DFT results

When LaPtPd2Ga2 [Cmmm] (-1.2% biaxial strain in the (010) plane) is calculated with r²SCAN, the a-axis lattice constant is 5.563 Å, the b is 9.847 Å, the c lattice constant is 3.952 Å, the volumetric mass density is 10.53 g/cc, the mean NN distance is 2.668 Å and the minimum first-shell distance around Ga is 2.551 Å.
We ran PBEsol on Cu3Sn4 [P-3m1] and found that its average volume per atom is 19.9 Å3/atom.
We ran HSE06 on NaHSe [P21/m] and found that its incompressibility is 18 GPa.
We ran r²SCAN on GaB4P5 [R3m] and found that its a-axis lattice constant is 3.319 Å, its c lattice constant is 41.39 Å, its volumetric mass density is 3.379 g/cc, its mean NN distance is 1.993 Å, its minimum first-shell distance around P is 1.958 Å and its largest P–ligand distance in the first coordination shell is 2.019 Å.
When Mn4OsGa [C2/m] is calculated with PET-OMat-S (machine-learned potential) (remark: without LO-TO splitting), the ω_max(Γ) is 258 cm-1.
When MgCd2SSe2 [P3m1] is calculated with vdW-DF-cx (remark: doubtful: the gap is so narrow that the bands may be inverted), the hole effective mass mh* harmonically averaged over directions is 0.554 m_e.
When SrCu6F8 [R-3] (biaxially strained by +2.25% in the (0001) plane, cell otherwise fixed) is calculated with HSE06, the computed Eg is 1.87 eV.
We ran PBEsol0 on GeCl3 [R-3] and found that its energy at which optical absorption first reaches 10 per micrometre is 5.569 eV and its extinction coefficient at 589 nm is 0.000.
When ordered Cu3Sn0.5Ge0.5 [P4/mmm] is calculated with HISS, the average volume per atom is 13.5 Å3/atom.
When LaMnSiN [P4/nmm] (no spin) is calculated with HSE12 (remark: doubtful: it includes the strain energy of another functional's geometry), the ΔE vs. FM start is 1483 meV per Mn atom.
When Sc3Zr2Co2 [C2/m] (under an applied pressure of 12 GPa) is calculated with r²SCAN, the DOS within ~0.2 eV of EF is 0.945 states/eV per atom.
When monoclinic fergusonite LuNbO4 is calculated with r²SCAN, the energy at which optical absorption first reaches 10 per micrometre is 4.556 eV, the optical reflectance for 589 nm light is 15.31 %, the refractive index at 589 nm is 2.285, the extinction coefficient at 589 nm is 0.000, the refractive index at 193 nm is 2.426 and the extinction coefficient at 193 nm is 0.891.